Computed values

At the ωB97M-V without VV10//ωB97X-D3(BJ) level, gaseous ZrCl(OEt) (name: chloro(ethoxo)zirconium) (remark: not checked against measurements; a ground state's spin is unsure) shows a static electronic polarizability (α$_{xx}$ + α$_{yy}$ + α$_{zz}$)/3 of 17.8 Å3.

At the B2GP-PLYP-D3(BJ)//ωB97X-D3(BJ) level, the gas-phase dissociative ionization e⁻ + InCpCl2 → InCpCl⁺ (rearranged) + Cl + 2 e⁻ (remark: not checked against measurements) shows a minimum energy thermochemically required for the reaction at 0 K of 10.31 eV.

According to DFT-r2SCAN, antimony-doped HfO$_2$, antipolar orthorhombic phase (Pbca), 18.8% of cation sites doped, 4.69% of oxygen sites vacant as compensation (fully relaxed, single Hf$_{26}$Sb$_6$O$_{61}$ SQS) (remark: not checked against measurements; a more distorted form of the stress-free antipolar phase is lower) has a total energy relative to the ferroelectric orthorhombic phase (Pca21) of 23.4 meV per formula unit.

At the PBE0-D3(BJ)//ωB97X-D3(BJ) level, the gas-phase reaction HCl + SiH(OSiH3)3 → H2 + SiCl(OSiH3)3 (second reactant: a molecular model of a hydride; surface modeled: silica) (remark: not checked against measurements) shows an enthalpy of activation at 298 K (singlet pathway, from separated reactants) of 117.7 kJ mol⁻¹.

According to rev-vdW-DF2, SiH2OC(CH3)(CHC(CH3)(O)) adsorbed on Ni/Si-terminated NiSi(010) (axes b < a < c) (remark: some starts fell apart, so it may be short-lived) has a shortest C-Ni distance (adsorbate C, surface Ni) of 2.12 angstrom, a shortest C-Si distance (adsorbate C, surface Si) of 1.99 angstrom, a shortest O-Si distance (adsorbate O, surface Si) of 1.71 angstrom, a shortest Si-Ni distance (adsorbate Si, surface Ni) of 2.30 angstrom, a shortest adsorbate-surface Si-Si bond length of 2.40 angstrom and a shortest H-Ni distance (adsorbate H, surface Ni) of 1.55 angstrom.

According to binary-encounter-Bethe (BEB) theory on Hartree-Fock orbitals with an ωB97M-V threshold, gaseous Hf(NMe2)2(OiPr) (name: bis(dimethylamido)(isopropoxo)hafnium) (remark: not checked against measurements; Hartree-Fock's electronic state may differ from DFT's) has an electron-impact ionisation rate coefficient for Maxwellian electrons at kT = 2 eV of 2.1e-15 m³/s, an electron-impact ionisation rate coefficient for Maxwellian electrons at kT = 3 eV of 9.8e-15 m³/s, an electron-impact ionisation rate coefficient for Maxwellian electrons at kT = 5 eV of 4.6e-14 m³/s and an electron-impact ionisation rate coefficient for Maxwellian electrons at kT = 10 eV of 2.1e-13 m³/s.

According to DD-RSH-CAM, Fe incorporated on the Si sublattice in low quartz (silica) (remark: less sure for a partly filled d or f shell; the carriers may be the host's own; a charge may not be stable; the host's gap may be too wide; this method missed its lab check) has a (2+/+) thermodynamic transition level above the valence band edge of 1.36 eV and a (2+/+) thermodynamic transition level below the conduction band edge of 9.57 eV.

At the binary-encounter-Bethe (BEB) theory on Hartree-Fock orbitals with an ωB97M-V threshold level, gaseous PCl2(NHMe) (name: dichloro(methylamino)phosphine) (remark: not checked against measurements) shows an electron-impact ionisation rate coefficient for Maxwellian electrons at kT = 2 eV of 2.9e-16 m³/s, an electron-impact ionisation rate coefficient for Maxwellian electrons at kT = 3 eV of 2.6e-15 m³/s, an electron-impact ionisation rate coefficient for Maxwellian electrons at kT = 5 eV of 1.8e-14 m³/s and an electron-impact ionisation rate coefficient for Maxwellian electrons at kT = 10 eV of 9.6e-14 m³/s.

According to DFT-r2SCAN, interstitial Ru in amorphous Si$_3$N$_4$ (defect charge -1, energetically preferred site of each cell, arithmetic mean over cells) (remark: a learned potential made the glass; the guest binds to a flaw of the glass in some cells) has a Bader partial charge of ruthenium of -0.33 e and a total spin magnetic moment of 1 μB.

At the RPBE//rev-vdW-DF2 level, an adlayer of MoCp on Mo/N-terminated β-Mo2N(001) (slab cell with a surface area of 1.08 nm²) (remark: not checked against measurements; lies above a mixture of thinner and denser layers in rev-vdW-DF2) shows an E$_f$ per adsorbate at 1.9 nm⁻² (average, referenced to Mo(s), CH$_4$(g) and H$_2$(g)) of 6.39 eV.

At the TASK on r2SCAN geometries level, Sn-doped InAs (F-43m, 5.6×10²⁰ cm⁻³, 3.12% of In sites substituted) (ordered neutral dopants, r2SCAN+rVV10 lattice parameters of the pristine host, spin-orbit coupling neglected) (remark: not checked against measurements) shows an Ω$_{cell}$ × rms electron–dopant matrix element M$_{kk}$′ for k and k′ 0.90 Å⁻¹ apart at 1.27 eV from the band edge of 200 eV Å³.

At the rev-vdW-DF2 level, CH$_3$OH on the Si-terminated (111) surface of CoSi$_2$ shows a shortest O-Si distance (adsorbate O, surface Si) of 1.99 angstrom, an internal C-H bond length of the adsorbate of 1.10 angstrom, an internal C-O bond length of the adsorbate of 1.46 angstrom and an internal O-H bond length of the adsorbate of 0.98 angstrom.

According to ωB97M-V//ωB97X-D3(BJ), the gas-phase dissociative ionization e⁻ + (CH2SiH3)2 → SiH3CHCH2SiH3⁺ + H + 2 e⁻ (parent molecule: 1,4-disilabutane) (remark: not checked against measurements) has a minimum energy thermochemically required for the reaction at 0 K of 10.93 eV.

According to optB86b-vdW, an antiparallel bilayer of H-MoTe2 in AbA BaB stacking (stacking written from the bottom layer up, anion sites capitalized) (remark: not checked against measurements) has an interlayer C-mode frequency (rigid-layer approximation) of 18.0 cm-1 and a wavenumber of the rigid-layer breathing mode of 26.3 cm-1.

At the HSE06 on r2SCAN geometries level, an O atom (neighbours Zn at 1.93 Å (which has 4 O), Zn at 1.94 Å (4 O), Zn at 1.97 Å (4 O), Zn at 1.98 Å (5 O); 2.41 Å from the defect) at interstitial H (charge 0; as H on metal; nearest metals Zn at 1.8 Å, Zn at 1.8 Å, In at 3.6 Å, In at 3.6 Å and Zn at 3.6 Å) in amorphous indium-zinc oxide (1:1 In:Zn) (remark: a learned potential made the glass; this form is never the stable one in HSE06) shows a s-like net spin within the atom's PAW radius of 0.007 electrons and a l = 1 projected spin population in the atom's PAW augmentation sphere of 0.138 electrons.

According to harmonic transition-state theory on RPBE//rev-vdW-DF2, the conversion of adsorbed CH$_3$CHCO and adsorbed oxygen into adsorbed CH$_2$CHCO and adsorbed OH on Co(0001) has a 200 °C forward rate constant per site at unit coverages, log10(k/s⁻¹) of -1.9, a 300 °C forward rate constant per site at unit coverages, log10(k/s⁻¹) of 0.6, a 400 °C forward rate constant per site at unit coverages, log10(k/s⁻¹) of 2.5 and a lg(k$_{rev}$/s⁻¹) at 300 °C, site-normalised, unit coverages of 3.1.

According to B2GP-PLYP-D3(BJ)//ωB97X-D3(BJ), the gas-phase dissociative electron attachment e⁻ + n-C3F7 → C2F5 + CF2⁻ (parent molecule: heptafluoropropyl radical) (remark: not checked against measurements) has a minimum energy thermochemically required for the reaction at 0 K of 2.05 eV.

At the rev-vdW-DF2 level, CCH2CHC adsorbed on Ir(111) (remark: this method missed its lab check) shows a formation energy with CH$_4$(g) and H$_2$(g) as reference states of 3.40 eV.

According to ωB97M-V//ωB97X-D3(BJ), gaseous HfCl(NMe2)2 (name: chlorobis(dimethylamido)hafnium) has a Hf 5d character of the excess-electron orbital in the relaxed anion of 48 %, a Hf 6s character of the excess-electron orbital in the relaxed anion of 41 %, a portion of the geometry-optimised anion's extra-electron orbital falling outside the shells occupied in the free atoms of 6 % and a √⟨r²⟩ of the excess-electron orbital at the anion's equilibrium structure of 2.3 angstrom.

At the LDA on PBEsol geometries level, antisite disorder in copper dialuminide in I4/mcm, no. 140 (S$_{LRO}$ = -0.01, versus 1 for the ordered crystal and 0 for random site occupancy) (remark: the lattice partly rebuilt itself on relaxing; a cell changed shape, which a film might not allow) shows a g(E$_F$), electronic density of states per atom at the Fermi level of 0.33 states/(eV atom) and a total energy per atom referenced to the perfect lattice of 0.136 eV per atom.

At the rev-vdW-DF2 level, interstitial hydrogen just below the ruthenium (0001) surface (weakest-bound H at 10.5 atoms/nm² (6/cell), most stable subsurface site at depth ≤ 2.15 Å, others still adsorbed) shows a maximum displacement of a substrate atom due to all H atoms in the supercell of 0.12 angstrom and a total host strain energy E$_{strain}$ from all H atoms in the cell of 0.31 eV.

According to BEEF-vdW on rescaled rev-vdW-DF2 geometries, Al-terminated Al$_3$Ti(110) with one Al atom in the surface plane replaced by S (remark: the same calculation in rev-vdW-DF2 missed its lab check on pure metals) has a substitution energy ΔE$_{sub}$ (S reservoir: H$_2$S gas minus H$_2$, Al reservoir: solid Al) of -0.98 eV.

At the HSE06 on r2SCAN geometries level, an O atom (neighbours Zn at 1.90 Å (which has 4 O), Zn at 2.17 Å (5 O), In at 2.20 Å (4 O), In at 2.34 Å (6 O); 2.48 Å from the defect) at interstitial H (charge -1; as H on metal; nearest metals Zn at 1.8 Å, In at 1.9 Å, Zn at 2.9 Å, Ga at 3.0 Å and Zn at 3.2 Å) in amorphous 1:1:2 indium-gallium-zinc oxide (remark: such values missed their lab check; a learned potential made the glass; usually not the lowest form at this charge) shows a ¹⁷O C_Q of 3.04 MHz and an asymmetry parameter η of the electric field gradient tensor of 0.24.

According to r2SCAN + a Boltzmann size-effect model, CaAg in Cmcm ((001) top surface, current in that plane and perpendicular to [100], single crystal with fully diffuse surfaces) (remark: not checked against measurements; its bulk resistivity comes from a calculation that missed its lab check) has a ρ(295 K) of a square wire, w = h = 5 nm of 48.7 micro-ohm cm, a ρ(295 K) of a square wire, w = h = 10 nm of 31.4 micro-ohm cm and a ρ(295 K) of a square wire, w = h = 20 nm of 22.2 micro-ohm cm.

According to ωB97X-D3(BJ), gaseous RuBr2(CO)2 (name: dibromodicarbonylruthenium) has a zero-point vibrational energy (ZPVE) of 0.523 eV, a minimum harmonic frequency ω$_{min}$ of 53 cm-1 and a largest harmonic wavenumber of 2204 cm-1.

At the r2SCAN with semicore states level, a Zn atom (bonded to 4 O at 1.92 to 2.04 Å) in amorphous gallium-zinc oxide (1:5 Ga:Zn) (quenched structure 2, no defects) (remark: such values missed their lab check; a learned potential made the glass) shows a C_Q (e²qQ/h) of ⁶⁷Zn of 29.8 MHz.

According to RPBE ΔSCF on r2SCAN+rVV10 geometries, a surface Rh atom (bonded to H and 9 Rh, and to C and Co of the adsorbate; 0.1 Å above the adsorbate-free surface's top heavy atom) beside reacted dicobalt hexacarbonyl tert-butylacetylene (split into C10H10Co2O4 (on Rh) and 2 × CO (on Rh)) on adsorbate-free Rh(111) (adsorbed at a surface density of 1.01 × 10¹⁴ per cm²) (remark: its lab check passed, but had no case like this; other products may be lower) has a Rh 3d5/2 binding energy (referenced to the Fermi level, calibrated to one measured line) of 307.07 eV and a ΔE$_B$(Rh 3d5/2) relative to the substrate line of -0.15 eV.

At the HSE06 (relaxed in HSE06) level, H interstitial in amorphous In-Ga-Zn-O (In:Ga:Zn = 3:1:1) (site average, E$_F$ at the conduction-band edge, referenced to ½H$_2$) (remark: a learned potential made the glass; not checked against measurements) shows a ΔE$_f$ (charge +1) of -0.92 eV and a formation energy in charge state -1 (hydride configurations only for charge -1) of 1.31 eV.

At the rev-vdW-DF2//r2SCAN+rVV10 level, the reaction Ru(EtCp)(dmpd) → Ru(EtCp)* + dmpd* (Ru(EtCp)(dmpd) = (2,4-dimethylpentadienyl)(ethylcyclopentadienyl)ruthenium) at a full inhibitor layer of pyridine (bound by pyridine → C5H4N* + ½ H2; 4.5 per nm²), less one molecule per cell, on bare TiN(100) (1.78 nm² cell) (remark: not checked against measurements; a structure isn't fully relaxed; from a constrained structure, not a true saddle) shows an energy of the transition state with respect to the separated reactants of 6.75 eV and an inhibitor-induced shift in transition-state energy (inhibited minus uninhibited surface, each at its best site) of 6.37 eV.

According to DFT-PBEsol, Mn incorporated on the Ge sublattice in zinc-blende GeSi in F$\bar{4}$3m, no. 216 (ordered supercell, q = 0, 3 unpaired spins) (remark: rough, as its electronic state depends on the k-points) has a Mn-Si bond length (3 nearest Si atoms) of 2.35 angstrom, a Mn–Si bond-stretching stiffness for each of the 3 Si atoms closest to Mn of 6.7 eV/Å², a Mn–Si distance (4th nearest Si atom) of 2.37 angstrom and a Mn–Si stretching force constant for the 4th nearest Si atom of 7.3 eV/Å².

At the r2SCAN + Boltzmann transport with a constant mean free path level, Rb$_2$Zn$_5$Sb$_4$ in Cmcm, no. 63 (r2SCAN-optimized geometry with lattice parameters b < a < c) (remark: this method missed its lab check; without dispersion, so weakly bound layers or chains may lie too far apart; its Fermi surface is small, so slight doping could change this greatly; it has a gap, or nearly one, in some functional, so may be no metal; a component's sign depends on the scattering that is assumed; the bands' parts of the mean Hall coefficient nearly cancel, so unequal scattering could change even its sign; so anisotropic that a polycrystal's value can lie far from the mean) shows a weak-field ordinary Hall coefficient at 295 K with the magnetic field along the a axis of -463 ×10⁻¹⁰ m³/C, an ordinary R$_H$ (B ∥ b, B → 0, 295 K) of -332 ×10⁻¹⁰ m³/C, a low-field ordinary Hall coeff. (295 K, B ∥ c, n-type negative) of 244 ×10⁻¹⁰ m³/C and a 295 K ordinary Hall coeff. (low field, avg. over directions, − for electrons, + for holes) of -184 ×10⁻¹⁰ m³/C.

According to DFT-r2SCAN, Ga incorporated on the Zr sublattice neighboring an O vacancy defect in monoclinic zirconia in P2$_1$/c, no. 14 (charge -1, on the O site with 3 Zr at 2.05 to 2.16 Å, atom: Zr with 6 O at 2.00 to 2.26 Å, 2.2 Å from the defect) has a ground-state q$_{Bader}$(Zr) of 2.57 e and a Zr Bader charge variation ΔQ with respect to the perfect lattice of -0.10 e.